Calculated properties

compound; space group; system; functional; remark; result
Cs2PbClI5; I4mm, #107; -; r²SCAN; -; "density of states within about 0.4 eV of the Fermi level 0.556 states/eV per atom; highest zone-centre vibration of the computed cell 219.1 cm⁻¹"
V4SnTe8; F-43m, #216; -; r²SCAN; -; "density of states within about 0.4 eV of the Fermi level 0.450 states/eV per atom; spin polarisation near the Fermi level 83.98 %; largest spin moment on one atom 2.151 μB"
Ba2Te2Se3S; Fmm2, #42; -; r²SCAN; -; "density of states within about 0.4 eV of the Fermi level 0.176 states/eV per atom; highest zone-centre vibration of the computed cell 188.9 cm⁻¹"
Sc2ZrTiAg8; I4/mmm, #139; -; rMS-RPBEl; -; "density of states within about 0.4 eV of the Fermi level 0.382 states/eV per atom; spin polarisation near the Fermi level 11.14 %; largest spin moment on one atom 0.975 μB"
Cs2ZnCl2F3; Cmmm, #65; -; GGA-PBEsol; -; "density of states within about 0.4 eV of the Fermi level 0.333 states/eV per atom; shear modulus (Hill average) 14.71 GPa; Young's modulus (Hill average) 37.97 GPa; highest zone-centre vibration of the computed cell 476.3 cm⁻¹; Poisson's ratio (Hill average) 0.291; longitudinal speed of sound in a polycrystal 3.404 km/s"
Ru2AlSn; P4/mmm; -; SCAN; -; density of states within about 0.4 eV of the Fermi level 0.463 states/eV per atom
Cd2TaAlB8; P6/mmm; on the lattice of Mg2TaAlB8; GGA-PBEsol; -; density of states within about 0.4 eV of the Fermi level 0.163 states/eV per atom
Sr2PtZnN; P4/mmm, #123; -; WC; -; "density of states within about 0.4 eV of the Fermi level 0.589 states/eV per atom; highest zone-centre vibration of the computed cell 911.2 cm⁻¹"
Ir3PtSn8; Pm-3m, #221; -; MS1; doubtful; density of states within about 0.4 eV of the Fermi level 0.327 states/eV per atom
RhIn2; I4/mcm; -; HSE; -; density of states within about 0.4 eV of the Fermi level 0.409 states/eV per atom
Ti2Bi5S12; C2/m, #12; -; r2SCAN+rVV10; -; density of states within about 0.4 eV of the Fermi level 0.414 states/eV per atom
Co2RhNi3Mg6; Immm, #71; -; r²SCAN; -; density of states within about 0.4 eV of the Fermi level 0.634 states/eV per atom
TiTe3; P21/m; -; HSE06+D3(BJ); -; density of states within about 0.4 eV of the Fermi level 0.253 states/eV per atom
GeTe2; P21/c; at 1.5 GPa; DFT-LDA; -; density of states within about 0.4 eV of the Fermi level 0.291 states/eV per atom
ZrTiSe6; Pm; -; rVV10; -; "density of states within about 0.4 eV of the Fermi level 0.173 states/eV per atom; shear modulus (Hill average) 17.90 GPa; Young's modulus (Hill average) 46.03 GPa; highest zone-centre vibration of the computed cell 301.3 cm⁻¹; Poisson's ratio (Hill average) 0.286"
Nb6InBi; Pm-3, #200; -; rev-vdW-DF2; -; "density of states within about 0.4 eV of the Fermi level 1.166 states/eV per atom; highest zone-centre vibration of the computed cell 194.9 cm⁻¹"
ordered Sn0.25Ge1.75C; P3m1, #156; +0.5% uniaxial strain along [11-20]; LAK; -; density of states within about 0.4 eV of the Fermi level 0.126 states/eV per atom
Sr5CaAg4Li2; C2/m, #12; -; DFT-LDA; -; density of states within about 0.4 eV of the Fermi level 0.745 states/eV per atom
Y6C3Se2S; C2/m; at 3 GPa; GGA-PBEsol; -; density of states within about 0.4 eV of the Fermi level 0.157 states/eV per atom
BaCd2CuO4; Amm2, #38; -; r²SCAN; -; "density of states within about 0.4 eV of the Fermi level 0.267 states/eV per atom; highest zone-centre vibration of the computed cell 608.0 cm⁻¹"
Zr2TaRh9; P-3m1, #164; -; GGA-PBEsol; -; "density of states within about 0.4 eV of the Fermi level 0.795 states/eV per atom; shear modulus (Hill average) 142.2 GPa; Young's modulus (Hill average) 359.9 GPa; highest zone-centre vibration of the computed cell 243.1 cm⁻¹; energy of mixing from TaRh3 and ZrRh3 in the Pm-3m structure -4.679 meV/atom; Poisson's ratio (Hill average) 0.265"
Ca2Al3SnGe4; Cm; -; DFT-LDA; -; density of states within about 0.4 eV of the Fermi level 0.222 states/eV per atom
La3Y2Si2O12; C2/m, #12; -; BEEF-vdW; -; density of states within about 0.4 eV of the Fermi level 0.566 states/eV per atom
TiRh; Cmcm, #63; on the lattice of VRh; HSE; -; density of states within about 0.4 eV of the Fermi level 0.555 states/eV per atom